Computed values

PBEsol gives CsCl-type LiPd a ratio of the highest to the lowest resistivity by direction of 1.00, a phonon-limited resistivity at 300 K along the best direction of 3.40 μΩ cm, a resistivity at 300 K of a square wire 8 nm wide of 12.5 μΩ cm, a Drude lifetime of the electrons at 300 K of 28.1 fs, a plasma energy in PBEsol of 7.15 eV and a phonon-limited resistivity at 77 K by Ziman's formula of 0.60 μΩ cm.
PBEsol gives tetragonal LiNiH₂ in P4/mmm, No. 123 a ratio of the highest to the lowest resistivity by direction of 3.30, a phonon-limited resistivity at 300 K along the best direction of 6.27 μΩ cm and a resistivity at 300 K of a square wire 8 nm wide of 10.7 μΩ cm.